compound & space group & system & functional & remark & degree of spin polarisation around E_F [%] \\
\hline
FePtPdNi₅ & #38 & Zn substitutional on Pt, 1 in 4 & optPBE-vdW & doubtful: the average over energy may be far from the value at the Fermi level itself, and can even change the other way & -45.57 \\